First-principles data

CH3CHCH2 adsorbed on Mo(321)
functional: rev-vdW-DF2
nearest-neighbour C_ads–Mo_surf distance: 2.19 Å
nearest-neighbour H_ads–Mo_surf distance: 2.17 Å
maximum C-H bond length within the adsorbate: 1.13 Å
maximum C-C bond length within the adsorbate: 1.51 Å